Simulation summary

When a C atom (bonded to 3 H and C; one of 2 alike) of intact adsorbed HNEt2 on clean Ir(111) (0.98 nm⁻² coverage) is calculated with PBEsol ΔSCF on r²SCAN+rVV10 geometries (remark: not checked against measurements), the core-level C 1s binding-energy shift (relative to C bonded to 3 H and C in gaseous HNEt2, after adding the adsorbate-free surface's work function) is -0.52 eV. We ran PBEsol on HSE06 geometries on a substitutional technetium impurity at the silicon site (Tc_Si) in quartz (SiO2) in P3221, no. 154 (charge +1, spin 1, about C2 symmetry, nucleus: O with 2 Si at 1.60 to 1.62 Å, 3.98 Å from the atom with the most spin, mean of 2 alike) and found that its a_iso(¹⁷O) is -0.45 MHz, its ¹⁷O dipolar hyperfine coupling T (A∥ = a_iso + 2T) is -0.50 MHz, its ¹⁷O quadrupole coupling constant is -5.12 MHz and its spin density integrated over the atom's Voronoi cell is 0.005 electrons. When the gas-phase ligand exchange AlF3 + SnCl4 → AlClF2 + SnCl3F is calculated with PBE0-D3(BJ)//ωB97X-D3(BJ) (remark: not checked against measurements), the 298 K reaction enthalpy is 54.4 kJ/mol. When the splitting of adsorbed N2 into 2 adsorbed nitrogen atoms on the ruthenium (10-15) surface carrying 8.9 NH species per square nanometer (1.35 nm² of surface per periodic cell) is calculated with harmonic transition-state theory on RPBE//rev-vdW-DF2 (remark: the barrier may be too high, as the path starts above the reactants' lowest state; the reactant is unbound in this method, so this means little), the log₁₀ of the forward rate constant k_f (s⁻¹) at 200 °C is -2.3, the log₁₀ of the forward rate constant k_f (s⁻¹) at 300 °C is 0.1 and the log₁₀ of the forward rate constant k_f (s⁻¹) at 400 °C is 1.8. When Ti2AlN in P63/mmc (MAX-phase structure, in shear on (10-10) along [-12-10], other stresses relaxed) is calculated with r2SCAN, the d_min(Al–Al) at peak stress (neighbor pairs of the unstrained lattice) is 2.8 Å, the longest Al–Al bond length at peak stress (bonds as defined in the unstrained crystal) is 3.40 Å, the minimum Ti–N distance at maximum stress among atoms that are neighbors in the unstrained crystal is 1.97 Å, the length of the longest original Ti–N bond at the stress maximum is 2.24 Å, the minimum Ti–Al distance at maximum stress among atoms that are neighbors in the unstrained crystal is 2.81 Å and the length of the longest original Ti–Al bond at the stress maximum is 2.90 Å. We ran PBE0-D3(BJ)//ωB97X-D3(BJ) on the gas-phase dissociative ionization e⁻ + ScCl2(NHtBu) → ScCl(NHtBu)⁺ + Cl + 2 e⁻ (remark: not checked against measurements) and found that its thermodynamic threshold (T = 0 K) is 11.03 eV. We ran ωB97X-D3(BJ) on the silylation channel of the gas-phase TaF5 + SiH4 reaction leading to Ta(SiH3)F4 + HF and found that its S(products) − S(reactants) at 298 K and 1 bar is 19.4 J/(mol K). When Mg6 adsorbed on single-layer 1T-PtSe2 (before reaction with the surface) is calculated with rev-vdW-DF2 (remark: the same calculation in r2SCAN+rVV10 missed its lab check; a larger cell may hold a lower, longer shape; rests on an intact structure that is metastable against reacting with the surface; the flat form isn't level), the energy of the heaped or upright form relative to the flat-lying form is -0.20 eV. When GaP (F-43m) with Sc on 3.12% of the Ga sites (7.7×10²⁰ cm⁻³) (periodic array of neutral dopants, at the undoped r2SCAN lattice, no spin-orbit coupling) is calculated with TASK on r²SCAN geometries (remark: not checked against measurements), the computed band gap of the pristine host is 2.371 eV and the computed E_LUMO − E_HOMO of the doped cell over the sampled k-points is 2.251 eV. When chromium diffusion via vacancies in cubic cobalt silicide (CoSi2) in Fm-3m, no. 225 (Co sublattice, paired with V_Co, rich limits at the elemental references or the onset of spontaneous vacancy formation, other compounds not considered) is calculated with optB86b-vdW on r²SCAN geometries (remark: the same calculation in r2SCAN missed its lab check; an upper bound; diffusion in real samples may be far faster), the diffusion activation energy at the equilibrium vacancy concentration under Co-rich conditions is 3.37 eV and the diffusion activation energy at the equilibrium vacancy concentration under Si-rich conditions is 2.03 eV. We ran RPBE//r²SCAN+rVV10 on the reaction 1/2 O2(g) → O(surface) on O-adsorbed Pd(111) (θ = 11.4 O/nm², initially adsorbate-free surface) (simulation cell with a 0.79 nm² cross-section parallel to the surface) (remark: r2SCAN+rVV10 missed its lab check; a rebuilt layer, which a real surface needn't reach; its electronic state is in doubt; r2SCAN+rVV10's magnetism here may be an artefact) and found that its average reaction energy from zero to this coverage is -0.36 eV and its mean energy change of the reaction on going from 7.6 nm⁻² to this coverage is 0.00 eV. When Si on B's site next to a vacancy of B in h-BN in P63/mmc (at the measured lattice, charge -3, spin 1/2, about C1 symmetry, nucleus: Si with 3 N at 1.69 to 1.80 Å, part of the defect and with the most spin) is calculated with HSE06, the spin density integrated over the atom's Voronoi cell is 0.553 electrons, the N_s↑ − N_s↓ in the atom's PAW sphere is 0.080 electrons, the p-projected spin magnetization within the atom's PAW sphere is 0.169 electrons and the atomic d spin population ρ_d (PAW sphere) is 0.016 electrons. We ran optB88-vdW//rev-vdW-DF2 on hydrogen loss from adsorbed CCHCHCHCC (CCHCHCHCC* → CCCHCHCC* + H*) on the Si/Ti-terminated C54-TiSi2(131) slab with bulk axes a < b < c (remark: the same calculation in rev-vdW-DF2 missed its lab check; the surface itself rearranges; a much lower path may exist) and found that its activation energy from the adsorbed reactant is 1.52 eV. We ran r²SCAN on r²SCAN+rVV10 geometries on an N atom (bonded to 2 N, and to Hf of the surface) of intact adsorbed benzotriazole on bare monoclinic-phase HfO2 (-111) substrate (0.76 nm⁻² coverage) (remark: at best metastable, as a reacted form is lower) and found that its Bader atomic charge q(N) in the electronic ground state is -0.13 e. When a complex of a substitutional beryllium impurity at the aluminum site and a substitutional beryllium impurity at the aluminum site (Be_Al–Be_Al) in wurtzite AlN in P63mc, no. 186 (charge -1, Cs symmetry, atom: the defect's Be with the longer distance to its nearest N, with 4 N as neighbours) is calculated with r2SCAN, the on-site IFC along the stiffest principal axis (rest of the lattice fixed) is 11.4 eV/Å², the on-site force constant along the intermediate principal axis (all other atoms fixed) is 9.76 eV/Å² and the on-site IFC (softest axis, other atoms fixed) is 7.59 eV/Å². When La/Ta-codoped Hf0.5Zr0.5O2 in the antipolar Pbca phase, 6.25 cation% La and 6.25 cation% Ta (lattice-matched to the polar phase's (001) plane under -2% biaxial strain, own minimum-energy orientation, cation disorder from a single Hf14Zr14La2Ta2O64 SQS) is calculated with PBEsol (remark: not checked against measurements), the shortest pseudocubic lattice parameter is 4.970 Å, the middle pseudocubic lattice parameter is 5.158 Å and the longest pseudocubic lattice constant is 5.257 Å. We ran harmonic transition-state theory on r²SCAN+rVV10//rev-vdW-DF2 on the reaction CH3OH* → CH3O* + H* on Mo(110) precovered with 2.9 (CH3)3CN per nm² (1.75 nm² cell) (remark: the same calculation in rev-vdW-DF2 missed its lab check on clean surfaces' barriers) and found that its log₁₀ of the forward rate constant k_f (s⁻¹) at 200 °C is 11.8, its log₁₀ of the forward rate constant k_f (s⁻¹) at 300 °C is 12.0, its log₁₀ of the forward rate constant k_f (s⁻¹) at 400 °C is 12.2 and its log10 of the reverse rate constant in s⁻¹ at 300 °C, per site at unit coverages is -4.6. We ran r²SCAN+rVV10//rev-vdW-DF2 on the dissociation of adsorbed SiCl2SiCl3 into adsorbed SiCl3 and SiCl2 on Ni/Si-terminated NiSi(010) (lattice parameters b < a < c) (remark: not checked against measurements) and found that its reaction energy at infinite separation of the adsorbed species is -1.06 eV. We ran r²SCAN on r²SCAN+rVV10 geometries on an F atom (in F5W; bonded to W; F-W 1.87 Å) of the adsorbed product of the step O-H* + WF6 → O-WF5* + HF on GaAs(110) with one OH on each surface Ga atom and one H on each surface As atom (0.74 nm⁻² coverage) (remark: the surface is metastable, as it has a lower form; the product may have lower forms; less sure, as electrons probably drifted into a level that the hole pulls down) and found that its Bader charge on core-ionised F, counting the hole's positive charge is 0.05 e and its core-hole-induced increase in the adsorbate's Bader electron count (overestimates CT) is 0.40. When the 16 O atoms (those within 4 Å of the defect) at an O vacancy holding two H (charge 0; as two H on metals; the missing O was bonded to 3 In and 1 Zn; nearest metals In at 2.2 Å, Zn at 2.2 Å, In at 2.3 Å, In at 2.5 Å and Ga at 3.2 Å) in amorphous In-Ga-Zn oxide (In:Ga:Zn = 4:1:1) is calculated with r2SCAN (remark: not checked against measurements; a learned potential made the glass), the mean O 1s ΔBE (initial state, same atoms, defective minus defect-free) is -0.01 eV. We ran PBEsol + Landauer transport on Al substituting for Cu at the Σ5 (310)[001] symmetric tilt grain boundary in θ-CuAl2 (1.1 solute atoms per nm²) (remark: the same calculation in r2SCAN missed its lab check on pure metals' clean boundaries; may include another fault beside the boundary; the solute hardly binds there; the solute's site lies off the boundary plane; may not be converged) and found that its segregation-induced change in GB specific resistance is 0.049 fΩ m², its areal resistance is 0.496 fΩ m², its average probability of electron reflection is 32.2 % and its Landauer–Büttiker conductance per unit area is 0.6488 ×10¹⁵ S/m². When initially clean, unterminated 4H-SiC(11-20) after adsorbing 18.6 nm⁻² of Cl (simulation cell with a 1.07 nm² cross-section parallel to the surface) is calculated with r²SCAN+rVV10 (remark: a rebuilt layer, which a real surface needn't reach), the initial mean Bader charge of surface C later bonded to 1 added Cl is -2.74 e, the final-state mean Bader charge of surface carbon bonded to 1 added Cl is -1.77 e, the mean C–Si back-bond length before modification, for back bonds that stay intact, surface C bonded to 1 of the added Cl is 1.807 Å and the mean d(C–Si) of intact back bonds, post-modification, surface C with 1 added Cl is 1.884 Å. We ran r2SCAN on an O atom (bonded to 3 In and 1 Zn; 3.83 Å from the defect) at interstitial H (charge +1; as a hydroxyl; nearest metals In at 2.6 Å, Ga at 2.7 Å, In at 2.7 Å, In at 3.3 Å and In at 3.4 Å) in amorphous mixed oxide of indium, gallium and zinc in the atomic proportions 10:1:1 (remark: such values missed their lab check; a learned potential made the glass; includes a lasting rearrangement of the glass) and found that its ¹⁷O NMR quadrupolar coupling parameter C_Q is 2.43 MHz and its quadrupolar asymmetry is 0.29. When a near-interface O vacancy in a-SiO2/β-Ga2O3(-201) (2.9 Å into the β-Ga2O3 layer from interface 1, site with 4 gallium neighbours) is calculated with r2SCAN (remark: one site in one model; not converged with the cell's size; the same calculation in HSE06 missed its lab check), the U_eff (q = +1) is -0.81 eV and the U_eff (q = -1) is -0.96 eV. When copper diffusion via vacancies in hexagonal niobium silicide (NbSi2) in P6222, no. 180 (Si sublattice, paired with V_Si, rich limits at the elemental references or the onset of spontaneous vacancy formation, other compounds not considered) is calculated with r2SCAN (remark: this method missed its lab check; diffusion in real samples may be far faster), the diffusion activation energy at the equilibrium vacancy concentration under Nb-rich conditions is 2.48 eV and the diffusion activation energy at the equilibrium vacancy concentration under Si-rich conditions is 3.28 eV. We ran r²SCAN on r²SCAN+rVV10 geometries on a Sn atom (in C2H7OSn; bonded to O and 2 C, and to O of the surface) of the adsorbed product of the step O-SnMe3* + H2O → O-SnMe2(OH)* + CH4 (earlier: SnMe4 binds at O-H and loses Me as CH4) on (0001) face of wurtzite-structure ZnO after hydroxylation, carrying 5.6 OH bridges per nm² (0.92 nm⁻² coverage) (remark: the slab has an unscreened polarization field; the product may have lower forms) and found that its Bader atomic charge q(Sn) in the electronic ground state is 1.92 e, its Bader charge on core-ionised Sn, counting the hole's positive charge is 2.12 e and its core-hole-induced increase in the adsorbate's Bader electron count (overestimates CT) is 0.30. When the reaction Al(acnac)2* + F* + Hacnac(g) → Al(acnac)3* + HF(g) (acnac = 4-iminopent-2-en-2-olate) at a top Al atom (originally bonded to 3 F and 3 O) on fluorinated α-Al2O3 (0001) surface with an F coverage of 10.2 nm⁻² (for a reconstructed variant of the surface, lateral cell area 1.37 nm²) is calculated with HSE06-D3(BJ)//r²SCAN+rVV10 (remark: not checked against measurements; a state may be metastable; crowded by its periodic images; the surface has many rebuilt forms, and lower ones may exist), the reaction energy of the ligand's uptake is 0.13 eV. We ran rev-vdW-DF2 on solid Zn(C17H32N3)2 (C17H32N3 has SMILES CCN(CC)C(=NC1CCCCC1)[N-]C1CCCCC1) (P21/c phase, molecular solid, 4 formula units in each primitive cell) (remark: this method missed its lab check on differences between like compounds; this functional's sublimation energies depend on the pseudopotentials) and found that its sublimation energy at 0 K without ZPE is 201.2 kJ/mol, its Δ_subH at 298 K (approximated by static Δ_subE − 2RT) is 196.2 kJ/mol, its cohesive energy of the crystal relative to unrelaxed molecules is 206.5 kJ/mol and its molecular relaxation energy (gas-phase minimum minus isolated molecule at its crystal geometry) is -5.4 kJ/mol. We ran r²SCAN+rVV10 on Fe4 cluster on Cu(100) (lowest-lying isomer found, unreacted with the support) (remark: this method missed its lab check) and found that its binding energy per atom relative to isolated adatoms (positive = bound) is 0.63 eV, its E_(N−1) + E_1 − E_N (adsorbed clusters and isolated adatom) is 1.05 eV, its ΔE per atom relative to bulk metal is 1.08 eV, its binding energy per atom relative to free atoms (positive = bound) is 3.81 eV and its dissociation energy into adsorbed 2-atom and 2-atom clusters is 1.29 eV. We ran harmonic transition-state theory on RPBE//rev-vdW-DF2 on the reaction Rh(Me-amd)(CO)2* → Rh(CH3NC(CH3)NCH2)(CO)2* + H* on Rh(111) precovered with 23.5 B per nm² (1.57 nm² cell, Me-amd: N,N'-dimethylacetamidinate) (remark: the surface itself rearranges; the layer rearranges into a lower form than its reference; an adsorbed state may be short-lived; the layer has a lower arrangement that the search missed; the search may have missed a lower arrangement of the layer) and found that its log10 of the reverse rate constant in s⁻¹ at 300 °C, per site at unit coverages is -12.1. When the oxygen vacancy near the interface between amorphous Al2O3 and ZnO(11-20) (5.3 Å into the amorphous Al2O3 from interface 1, total charge +2, reaction: H in the O vacancy + H on a nearby anion → the vacancy + H2) is calculated with HISS + transition-state theory with a kT/h prefactor (remark: one path at one site in one model; not checked against measurements), the base-10 logarithm of the reverse rate constant (s⁻¹) including zero-point energy at 125 °C is 0.3 and the base-10 logarithm of the reverse rate constant (s⁻¹) including zero-point energy at 400 °C is 5.7. When an O atom (bonded to 1 In and 3 Zn; 3.49 Å from the defect) at an O vacancy with one H 2.2 Å away (charge -1; as H on metal; the missing O was bonded to 2 Ga and 1 Zn; the metals nearest to the vacant site are Ga at 1.6 Å, Ga at 1.6 Å, Zn at 2.1 Å, Ga at 3.2 Å and Zn at 3.4 Å) in a-InGaZnO4 obtained at a quenching rate of 3 K ps⁻¹ is calculated with LAK on r²SCAN geometries (remark: such values missed their lab check; a learned potential made the glass; metals trap two of the electrons, and in HSE06 such forms are almost never as stable as charge +1; the sign means little, as η is near 1), the ¹⁷O NMR quadrupolar coupling parameter C_Q is -0.96 MHz.